According to rev-vdW-DF2, adsorbed RuO(Me-amd) on ruthenium (10-15) (Me-amd: N,N'-dimethylacetamidinate) has a Ru-N bond length within the adsorbate of 2.03 Å and a Ru-O bond length within the adsorbate of 1.96 Å.